Calculated properties

Q: What does HSE06 give for interstitial Ir in α-Al2O3 [R-3c] (net spin 0 μB at charge +3 and 1 μB at charge +2, in a metastable form at charge +2) (remark: the same atoms are lower as another defect)?
A: The transition level above valence band (+3/+2) is 4.62 eV and the transition level below conduction band (+3/+2) is 3.50 eV.

Q: What does RPBE//rev-vdW-DF2 give for H atom transfer from adsorbed PH₃ to the Si-terminated (112) surface of tetragonal MoSi₂, leaving PH₂* (remark: the saddle has no imaginary mode on a rigid slab)?
A: The activation barrier from the adsorbed reactant is 0.34 eV and the energy of the transition state relative to the gas-phase reactant is 0.10 eV.

Task: estimate the r2SCAN + transition-state theory result for interstitial H in non-crystalline Ga₂O₃ (realization no. 5 of the 180-atom cell) (remark: a learned potential made the glass; the activation energy is too high, to judge by measurements).
Answer: log10 of the defect's diffusivity in cm²/s (charge +1, at 100 °C) -19.7, log10 of the defect's diffusivity in cm²/s (charge +1, at 200 °C) -15.8, log10 of the defect's diffusivity in cm²/s (charge +1, at 300 °C) -13.3 and log10 of the defect's diffusivity in cm²/s (charge +1, at 400 °C) -11.5

Q: What does HSE06 give for an oxygen–gallium defect pair (O_N–Ga_Al) in wurtzite aluminum nitride (lowest-energy structure taken separately for each charge) (remark: not checked against measurements)?
A: The transition level above valence band (+1/-1) is 4.56 eV, the pressure coefficient of the transition level's height above the valence band (+1/-1) is 16 meV/GPa and the pressure coefficient of the transition level's depth below the conduction band (+1/-1) is 27 meV/GPa.

Task: estimate the DD-RSH-CAM result for an interstitial potassium atom in anatase titanium dioxide [I4₁/amd, no. 141] (remark: a lower state may be missing; this method missed its lab check on levels).
Answer: zero phonon line (hole capture at charge 0) 4.21 eV, relaxation energy (hole capture at charge 0) 1.02 eV, mean phonon energy (hole capture at charge 0) 87 meV, lower bound on the Huang Rhys factor (hole capture at charge 0) 11.7, classical barrier to nonradiative capture (hole capture at charge 0) 2.49 eV and emission peak if radiative (hole capture at charge 0) 3.19 eV

Q: What does r2SCAN + a Boltzmann size-effect model give for rock-salt titanium nitride [Fm3̄m, no. 225] (J ∥ [110] on (001), single crystal, Fuchs-Sondheimer-type diffuse surfaces with p = 0) (remark: not checked against measurements; its bulk resistivity comes from a calculation that missed its lab check)?
A: The thin-film resistivity at 295 K (5 nm thick) is 20.0 μΩ cm, the thin-film resistivity at 295 K (10 nm thick) is 18.2 μΩ cm and the thin-film resistivity at 295 K (20 nm thick) is 17.3 μΩ cm.

Q: What does RPBE give for a single Rh adatom at a B-type step on Rh(111) with Mg in every other edge site (remark: the same calculation in r2SCAN+rVV10 missed its lab check on barriers; the adatom is metastable, as it's lower once it enters or rearranges the surface; the added element's arrangement is assumed)?
A: The hopping barrier on the upper terrace is 0.231 eV, the hopping barrier along the step's foot is 0.716 eV, the barrier for descending the step by a hop, from its upper edge is 1.021 eV, the Ehrlich-Schwoebel barrier by a hop (descent saddle less terrace saddle) is 0.677 eV, the barrier for descending the step by exchange, from its upper edge is 0.298 eV and the Ehrlich-Schwoebel barrier by exchange (descent saddle less terrace saddle) is -0.046 eV.

Task: estimate the ωB97M-V//ωB97X-D3(BJ) result for gaseous Ta(NtBu)H (name: (tert-butylimido)hydridotantalum) (remark: a ground state's spin is unsure; spin-contaminated; lacks the spin-orbit correction).
Answer: Ta 5d share of the orbital emptied by vertical ionization 50 %, Ta 6s share of the orbital emptied by vertical ionization 40 %, share of the orbital emptied by vertical ionization that lies outside the free atoms' occupied shells 6 % and root-mean-square radius of the orbital emptied by vertical ionization 1.6 Å

Task: estimate the HSE06+D3(BJ) result for a dangling O bond (O bonded to only one Hf) near the amorphous HfO₂/single-layer MoS₂ interface (2.0 angstroms inside the HfO₂ (amorphous) from interface 1) (remark: one site in one model).
Answer: net spin moment (charge state 0) 1 μB, length of the O atom's shortest bond, to Hf (charge state 0) 2.052 Å, intrinsic atomic orbital (IAO) charge of the O atom (charge state 0) -0.46 e and largest Hirshfeld spin of one atom, on O (charge state 0) 0.78 μB

Q: What does DD-r2SCAN give for La on Hf's site next to interstitial H in HfZrO4 [Pc] (an ordered alloy, in its lowest form at each charge) (remark: not checked against measurements)?
A: The transition level above valence band (0/-2) is 4.22 eV, the pressure coefficient of the transition level's height above the valence band (0/-2) is 4 meV/GPa and the pressure coefficient of the transition level's depth below the conduction band (0/-2) is 9 meV/GPa.

Task: estimate the r2SCAN + transition-state theory with r2SCAN vibrations result for interstitial Al in Al2Lu [Fd-3m] (remark: this method missed its lab check on diffusion in compounds).
Answer: log10 of the defect's own diffusion coefficient in cm²/s at 300 °C -4.5

Task: estimate the ωB97M(2)//PBE0-D3(BJ) result for the gas-phase reaction Al(CH3CH(CH2)CH3)2(Me-amd) → Al(CH3NC(CH2)NCH3)(CH3CH(CH2)CH3) + CH3CH(CH3)CH3 (Me-amd: N,N'-dimethylacetamidinate) (remark: not checked against measurements).
Answer: reaction enthalpy at 298 K 130.1 kJ/mol

Task: estimate the binary-encounter-Bethe (BEB) theory on Hartree-Fock orbitals with an ωB97M-V threshold result for gaseous SeH(SiMe3) (name: hydrido(trimethylsilyl)selenium) (remark: not checked against measurements).
Answer: electron-impact ionization rate coefficient (Maxwellian electrons, kT = 2 eV) 5.7e-16 m³/s, electron-impact ionization rate coefficient (Maxwellian electrons, kT = 3 eV) 4.1e-15 m³/s, electron-impact ionization rate coefficient (Maxwellian electrons, kT = 5 eV) 2.5e-14 m³/s and electron-impact ionization rate coefficient (Maxwellian electrons, kT = 10 eV) 1.2e-13 m³/s

Q: What does optB86b-vdW give for a stack of MoSe2, WSe2 and WSe2 (bottom to top) in AbA BcB AbA stacking (stacking listed bottom to top, anions in uppercase, layers strained to a common in-plane lattice constant) (remark: not checked against measurements)?
A: The valence band maximum relative to the vacuum above is -5.079 eV and the conduction band minimum relative to the vacuum above is -3.989 eV.

Task: estimate the RPBE + harmonic transition-state theory on rescaled rev-vdW-DF2 geometries and vibrations result for H in-diffusion at Al/Sc-terminated Al₃Sc(111) (1.1 hydrogen atoms nm⁻², surface to subsurface (depth ≤ 2.15 Å), most stable site in each region, no quantum tunneling) (remark: not checked against measurements).
Answer: log10 of the rate constant in s⁻¹ (200 °C) 6.0, log10 of the rate constant in s⁻¹ (300 °C) 7.3 and log10 of the rate constant in s⁻¹ (400 °C) 8.2

Task: estimate the RPBE//r2SCAN+rVV10 result for the reaction O(surface) + 2 HF(g) → 2 F(surface) + H2O(g) on initially clean monoclinic ZrO₂(1̄11) with 5.3 O per nm² each replaced by 2 F (surface unit cell of 1.33 nm²) (remark: not checked against measurements).
Answer: mean reaction energy (from zero up to this coverage) -1.47 eV and mean reaction energy (from 3.0 per nm² up to this coverage) -1.23 eV